Computed values

Rh2 Ta1 V5 [P-4m2] by PBEsol -> cell volume per atom 13.8 A^3/atom
Al1 Se2 [P-1] by rVV10 -> cell volume per atom 26.5 A^3/atom